First-principles data

| Compound | Case | Method | Remark | Cation interlayer distance d_1,2, counted from the surface and averaged over the two sides of the slab [Å] | Cation interlayer distance d_2,3, counted from the surface and averaged over the two sides of the slab [Å] | Cation interlayer distance d_3,4, counted from the surface and averaged over the two sides of the slab [Å] |
|---|---|---|---|---|---|---|
| Pca2_1 HfO$_2$ (110) slab in vacuum (6 cation layers) | polar along c, both faces bare | r2SCAN+rVV10 | not checked against measurements | 1.280 | 2.238 | 1.421 |